C8H6Mn2O6S3 (space group P21/m)
functional: r2SCAN+rVV10
calculated bandgap energy: 2.4 eV